First-principles data

Crystal  Symmetry  System  Theory  Remark  Total magnetic moment per cell [μ_B]  Largest single-site spin moment (m_max) [μ_B]
Rb3NbO8  I-42m, tetragonal  P_O (site 1 of 2), 1 in 16  WC  -  1  0.257
Y2Sc2AlN5  R3m  C substituting for N (next to 3 Al and 3 Y), 20% C  GGA-PBEsol  doubtful  0.337  0.138
wurtzite AlAs  P63mc  Ge substituting for Al, 1 in 24  GGA-PBEsol  doubtful  0.224  0.026
ordered Sn0.2Si0.8C  R3m, rhombohedral  P_Si (site 3 of 4), 1 in 16  r2SCAN+rVV10  doubtful  0.116  0.002
C  -  B_C in a sheet, under +2% of biaxial strain in its plane, 3.12% B  DFT-LDA  doubtful: the moment doesn't fit the electron count, so bands are partly filled on this k-mesh  0.556  0.015
GaSe  -  As_Se in a sheet, 1 in 18  GGA-PBEsol  doubtful: the moment doesn't fit the electron count, so bands are partly filled on this k-mesh  0.501  0.072
ordered In0.75Ga0.25As  P-43m, cubic  neutral V_In, 32-atom cell  GGA-PBE  doubtful: the moment doesn't fit the electron count, so bands are partly filled on this k-mesh  1.32  0.083
Ca3BN3  P4/mmm  Si substituting for N (next to 1 B), 1 in 12  GGA-PBEsol  doubtful  0.249  0.018